Simulation summary

dittmarite-type KH₂NiPO₅ by LDA → net magnetization 0.20 μB/atom
ScMnPt2 in I4/mmm, (100) surface, 4.1 Å film by HSE06 (remark: doubtful) → work function φ 3.98 eV
monoclinic Ni$_{5}$Cu$_{6}$(100) surface in No. 12, 12.2 Å film by EAM (force field) → surface energy 2.88 J m-2
orthorhombic Cs$_{2}$RbMnO$_{4}$(100) surface in No. 44, 6.3 Å film by PBEsol → calculated band gap E$_{g}$ 0.63 eV
Lu2Si2O7 in C2/m, Ag substituting for Si, 1 in 6 by MS1 → net spin magnetic moment per cell 1 μB, highest spin moment of any atom 0.574 μB
Sc$_{2}$CoGa, slab cut parallel to the (110) plane, about 9 Å thick, with Cu for the outermost Ga by HSEsol → calculated band gap E$_{g}$ 0.00 eV
orthorhombic AuAl in No. 63, substitutional In on the Al site, 1 in 12 by HSE06 → substitution energy 0.53 eV
hexagonal YNi$_{3}$Ga$_{2}$ in No. 191, substitutional Ca on the Y site (6-fold site), 1 in 6 by PBEsol → substitution energy 0.49 eV
tetragonal KAg$_{2}$VO$_{4}$ in No. 121, neutral missing vanadium atom, 32-atom cell, from the pure elements by r²SCAN+rVV10 → ΔE$_{f}$ 13.97 eV
KRb3CdP2 in R3m by PBEsol (remark: doubtful) → static dielectric constant ε$_{0}$ 8.8
trigonal Ni$_{3}$Cu$_{2}$Al(0001) surface in No. 164, 12.3 Å film by BEEF-vdW → DOS within ~0.2 eV of E$_{F}$ 0.850 states/eV per atom
rhombohedral Sr$_{4}$HgPb$_{2}$ in No. 166, substitutional Lu on the Sr site (7-fold site), 1 in 16 by PBE0 → highest spin moment of any atom 0.152 μB
tetragonal SrAu$_{2}$Zn$_{2}$ in No. 129 by PBEsol → atomic volume 20.9 A^3/atom
HgBi2 in P-3m1, (0001) surface, 10.7 Å film by LDA (remark: doubtful: it includes the strain energy of another functional's geometry) → surface energy 0.72 J m-2
orthorhombic silver indium selenide(100) surface, 3.7 Å film by HSE06 → calculated band gap E$_{g}$ 2.91 eV [experiment: bulk AgInSe2 (I-42d): band gap 1.18 eV]
tetragonal CaY$_{2}$Cu in No. 123, substitutional Zn on the Cu site, 1 in 8 by PBEsol → substitution energy -0.27 eV
Mg2Al3InTe8 in Pm by sX-LDA → calculated band gap E$_{g}$ 1.26 eV
orthorhombic Sr$_{2}$Zn$_{4}$Ga$_{3}$Ge in No. 21 by r²SCAN+D3(BJ) → DOS within ~0.4 eV of E$_{F}$ 0.329 states/eV per atom
La4Pd2Ag5 in P2/m by r²SCAN+SOC → calculated band gap E$_{g}$ 0.00 eV
keatite (SiO2) in P43212 by HISS → calculated widest band gap in the vicinity of the Fermi level 8.659 eV, calculated highest occupied to lowest unoccupied eigenvalue gap 8.659 eV [experiment: SiO2 (α-quartz, P3121): band gap 8.9 eV]
monoclinic Cs$_{2}$Au$_{2}$SnS$_{4}$ in No. 15, substitutional Ga on the Sn site, 1 in 4 by LDA (remark: doubtful: the result may owe much to the strain of another method's geometry) → highest spin moment of any atom 0.384 μB
tetragonal PbFAt in No. 129, two-dimensional (2D) nanosheet, 2 layers by r²SCAN+rVV10 → mean NN distance 2.848 Å, thickness between the outermost atoms 15.75 Å, avg. interlayer spacing 9.455 Å
rhombohedral Ti$_{6}$HfCN$_{6}$ in No. 160, substitutional O on the N site (site 6 of 6), 16.7% O by MS1 → DOS within ~0.4 eV of E$_{F}$ 0.409 states/eV per atom
MoFePtNi, (100) film, about 7 Å thick, with Ru for the outermost Fe by optB86b-vdW (remark: doubtful) → net magnetization 0.22 μB/atom
tetragonal neptunium tetrachloride (NpCl$_{4}$) in No. 141, (110) slab, 8.7 Å film by PBEsol → mean NN distance 2.566 Å, vertical distance between the film's topmost and bottommost nuclei 8.778 Å, separation of the closest pair of atoms 2.452 Å
SrAgO2 in C2/m, (110) surface, 8.6 Å film by PBEsol → surface energy 1.20 J m-2
monoclinic VSn$_{2}$S$_{2}$Se$_{4}$ in No. 8, two-dimensional (2D) nanosheet, 2 layers by LDA → calculated band gap E$_{g}$ 0.00 eV
cubic Cs$_{2}$KMoCl$_{6}$ in No. 225 by DD-r²SCANH → net magnetization 0.30 μB/atom
orthorhombic WMo$_{3}$Se$_{6}$Te$_{2}$ in No. 25 by r²SCAN+D3(BJ) → a-axis lattice constant 3.364 Å, lattice parameter b 13.37 Å, lattice constant c 5.811 Å
orthorhombic CaAuGa(100) surface in No. 44, 4.5 Å film by PBEsol → work function φ 3.51 eV
orthorhombic Ga$_{7}$P$_{3}$As$_{4}$ in No. 44, substitutional Ge on the Ga site (site 4 of 7), 1 in 14 by r2SCAN → substitution energy 1.85 eV
orthorhombic AuAg$_{4}$In(100) surface in No. 65, 8.2 Å film by HSE06 (remark: doubtful) → DOS within ~0.2 eV of E$_{F}$ 0.267 states/eV per atom